an independent-particle absorption spectrum (r2SCAN+D4, shifted to HSE06's gap) predicts that GeWO₄ (P2/c) (remark: by direct transitions alone, 0.11 eV above the indirect gap) has a photon energy at α = 1 × 10⁴ cm⁻¹ of 3.14 eV.
r2SCAN+rVV10 with independent particles and HSE06's gap, where absorption reaches 1 per μm predicts that lithium scandium oxide (I4₁/amd) (gap: HSE06, wavelength: 589, thickness: 500) (remark: 0.63 eV above the gap) has a photon energy at α = 1 × 10⁴ cm⁻¹ of 6.37 eV.
r2SCAN+rVV10 with independent particles and HSE06's gap, where absorption reaches 1 per μm predicts that Hg₂SnSe₄ (I4̄) has a photon energy at α = 1 × 10⁴ cm⁻¹ of 1.05 eV.
r2SCAN+rVV10 with independent particles and HSE06's gap, where absorption reaches 1 per μm gives Li2Ge3ON4 (Pca21) a photon energy at α = 1 × 10⁴ cm⁻¹ of 4.50 eV.
r2SCAN+rVV10 with independent particles and r2SCAN+rVV10's gap, where absorption reaches 1 per μm gives BiSF (P4/nmm) a photon energy at α = 1 × 10⁴ cm⁻¹ of 2.33 eV.
r2SCAN+rVV10 with independent particles and HSE06's gap, where absorption reaches 1 per μm predicts that indium(II) telluride (P6₃/mmc) has a photon energy at α = 1 × 10⁴ cm⁻¹ of 1.20 eV.
r2SCAN with independent particles and HSE06's gap, where absorption reaches 1 per μm gives antiperovskite Ca₃SbN a photon energy at α = 1 × 10⁴ cm⁻¹ of 1.12 eV.
r2SCAN+rVV10 with independent particles and r2SCAN+rVV10's gap, where absorption reaches 1 per μm predicts that Mg₃AsP (R3̄) has a photon energy at α = 1 × 10⁴ cm⁻¹ of 2.10 eV.
r2SCAN+rVV10 with independent particles and r2SCAN+rVV10's gap, where absorption reaches 1 per μm gives In2Se2S (Cc) a photon energy at α = 1 × 10⁴ cm⁻¹ of 1.50 eV.
r2SCAN+rVV10 with independent particles and HSE06's gap, where absorption reaches 1 per μm gives Hg₃Nb₂O₂F₈ (Cm) (remark: by direct transitions alone, 0.14 eV above the indirect gap) a photon energy at α = 1 × 10⁴ cm⁻¹ of 2.16 eV.
an independent-particle absorption spectrum (r2SCAN+D3, shifted to HSE06's gap) predicts that NbS₂Cl₂ (C2/m) has a photon energy at α = 1 × 10⁴ cm⁻¹ of 2.90 eV, a high-frequency dielectric constant ε∞ in the independent-particle approximation of 5.87, a difference in optical absorption threshold between polarizations of 0.73 eV and a theoretical absorption onset offset E_onset − Eg of 0.50 eV.
r2SCAN with independent particles and HSE06's gap, where absorption reaches 1 per μm gives pyrochlore Y2Ti2O7 (Fd-3m) a photon energy at α = 1 × 10⁴ cm⁻¹ of 4.52 eV.
r2SCAN with independent particles and G0W0's gap, where absorption reaches 1 per μm gives As₈O₁₁ (P1) (remark: by direct transitions alone, 0.18 eV above the indirect gap) a photon energy at α = 1 × 10⁴ cm⁻¹ of 4.51 eV.
r2SCAN with independent particles and HSE06's gap, where absorption reaches 1 per μm gives NaCu₃O₂ (Ibam) a photon energy at α = 1 × 10⁴ cm⁻¹ of 2.45 eV.
r2SCAN+rVV10 with independent particles and r2SCAN+rVV10's gap, where absorption reaches 1 per μm predicts that SrNb2WSe6 (P-6) (remark: by direct transitions alone, 0.18 eV above the indirect gap) has a photon energy at α = 1 × 10⁴ cm⁻¹ of 1.33 eV.
r2SCAN with independent particles and HSE06's gap, where absorption reaches 1 per μm predicts that potassium metaphosphate (P2₁/c) (gap: HSE06, wavelength: 589, thickness: 500) (remark: 0.62 eV above the gap) has a photon energy at α = 1 × 10⁴ cm⁻¹ of 7.92 eV.